DFT results

As measured, Ce5Si3 (I4/mcm) has a density of 6.079 g/cm³ (X-ray). At the r2SCAN meta-GGA level, Ce5Si3 (I4/mcm) shows a density of 6.52 g/cm³, an energy above competing phases of -23 meV/atom, a cohesive energy of 4.87 eV/atom and a states at Fermi level of 1.16 per eV per atom.
At the r2SCAN meta-GGA level, VPt₈ (I4/mmm) shows a bulk modulus of 267 GPa.
At the r2SCAN meta-GGA level, Hf2Ta2Al3 (P6/mmm) shows a width of the hyperbolic range of photon energy of 0.00 eV, a chroma C* of 3, a lightness L* of 83, a redness a* of -2, a yellowness b* of 2 and a least plasma energy over polarisations of 2.77 eV.
At the HSE06 hybrid DFT level, ZrSnO₃ (R-3) shows a theoretical least direct gap of 4.06 eV.
According to r²SCANh, SrTi5O11 (P21/c) has a static dielectric constant of 43.5.
In experiments on Ni3(AsO4)2 (xanthiosite, P21/c), the density is 5.47 g/cm³. At the r²SCAN+U+rVV10 level, orthorhombic nickel arsenate shows a density of 5.58 g/cm³ and an energy above competing phases of -20 meV/atom.
According to r²SCAN+rVV10, La₅In₂Te₂ (Cmce) has a ratio of the second-greatest to the greatest of the three principal plasma energies of 0.98, a share of sunlight that a flat surface absorbs of 54 %, a transmittance of daylight through a film 10 nm thick of 41 %, a plasmonic quality −ε1/ε2 at 633 nm of 0.01, a reflectance at 633 nm of 46 % and a contrast of the reflectance between polarisations at 633 nm of 7 points.
According to Boltzmann equation in r²SCAN, Cu₂HgGeTe₂S₂ (C2) has a share of the lattice thermal conductivity that is tunnelling between modes at 300 K by the Boltzmann equation in r2SCAN of 4.72 % and a mean width of the phonons, as a share of their frequency, in r2SCAN at 300 K of 2.9 %.
According to r2SCAN meta-GGA, PrCu₄Al (Cmmm) has a bulk modulus of 109 GPa.
According to r2SCAN meta-GGA, Pr₃Pd₇As₄ (C2/m) has a formation energy of -0.97 eV per atom.
At the r2SCAN meta-GGA level, Tm₃CoSi₂ (Pnma) shows a density of 8.38 g/cm³, an energy above competing phases of 19 meV/atom and a states at Fermi level of 0.54 per eV per atom.
At the r2SCAN meta-GGA level, the (010) Ag₈GeS₆ surface (Pna2₁) (remark: perhaps lowered by a distortion) shows a surface energy of 0.35 J/m².
According to r2SCAN meta-GGA, Ti₃Os₂Zn (P-3m1) has a bulk modulus of 212 GPa.
At the r2SCAN meta-GGA level, PrPd₃Sb₂ (C2/m) (remark: 4f levels left out) shows a theoretical band gap of 0.00 eV.
According to r2SCAN meta-GGA, Ca2NiPd2 (Cmce) has a shear modulus of 30 GPa and a Young's modulus of 80 GPa.
At the Boltzmann equation in r²SCAN+rVV10, with Cd's mass set to 64.4 level, CdZnSn2As4 (I-4) (temperature: 300, mass of: Cd, mass: 64.4) shows a share of the lattice thermal conductivity that is tunnelling between modes at 300 K by the Boltzmann equation in r2SCAN, with one element's mass changed of 1.11 %, a share of the heat-carrying phonons' scattering that is by four-phonon collisions at 300 K by the Boltzmann equation in r2SCAN, with one element's mass changed of 15.5 %, a free path beyond which half of the heat is carried at 300 K by the Boltzmann equation in r2SCAN, with one element's mass changed of 230.6 nm, a lattice thermal conductivity along a at 300 K by the Boltzmann equation in r2SCAN, with one element's mass changed of 12.53 W/(m K), a lattice thermal conductivity along b at 300 K by the Boltzmann equation in r2SCAN, with one element's mass changed of 12.53 W/(m K) and a lattice thermal conductivity along c at 300 K by the Boltzmann equation in r2SCAN, with one element's mass changed of 12.94 W/(m K).
At the r2SCAN meta-GGA level, the (001) CaNi₂Al surface (Pmma) (no spin) shows a work function of 3.35 eV.
At the r²SCAN with the gap of HSE06, with independent particles level, Ag₂ZnIn₂S₅ (C222₁) shows a highest principal long-wave refractive index of 2.45 and an energy of the single oscillator that stands for its dispersion of 4.9 eV.
According to r²SCAN+rVV10, the (100) chalcopyrite BeSiAs₂ surface has a surface energy of 1.26 J/m².
According to PBE0, CaRh₂O₄ (Pnma) has a theoretical band gap of 3.55 eV.
At the r2SCAN meta-GGA level, Sc₃Co₂Ga₉ (Immm) shows a density of 6.63 g/cm³, an energy above competing phases of 32 meV/atom, a cohesive energy of 3.85 eV/atom and a states at Fermi level of 0.19 per eV per atom.
At the r2SCAN meta-GGA level, Tm₂In₃ (P4/m) shows a density of 9.09 g/cm³, an energy above competing phases of 26 meV/atom and a states at Fermi level of 0.55 per eV per atom.
According to r2SCAN meta-GGA, SrCa₃O₄ (R-3m) has a volume of 14.6 Å³ per atom.
According to r2SCAN meta-GGA, AlSiTe (P-3m1) has a shear modulus of 17 GPa and a Young's modulus of 41 GPa.
According to HSE06 hybrid DFT, spinel sodium tungstate has a magnetic moment of 0.00 μB per atom.
At the r²SCAN+rVV10 level, Pd₃Ag₅ (Cmmm) shows a width of the hyperbolic range of photon energy of 0.00 eV, a chroma C* of 5, a lightness L* of 79, a redness a* of 2, a yellowness b* of 5 and a least plasma energy over polarisations of 6.71 eV.
At the r²SCAN's bands fitted to HSE06's (with spin-orbit coupling) level, ZnAlSbTe (R3m) shows a band gap of the bands used, in HSE06 with spin-orbit coupling of 1.81 eV.
According to r2SCAN meta-GGA, the (21-31) TbPd₂Cu₃ surface (P6/mmm) has a work function of 4.09 eV.
At the GGA-PBEsol level, KNaMg2Si4O10F2 (C2/m) shows a bulk modulus of 66 GPa.
At the r²SCAN+rVV10 level, Sr₂ZnS₃ (Pnma) shows a lattice thermal conductivity in its best direction at 300 K by the Boltzmann equation in r2SCAN of 3.58 W/(m K).
According to r2SCAN meta-GGA, Zn₃BeS₄ (P-43m) has a formation energy of -1.02 eV per atom.
At the r²SCAN, from the optical spectrum level, ThRh2In2 (Cmc21) shows a plasma energy of the free electrons of 2.84 eV.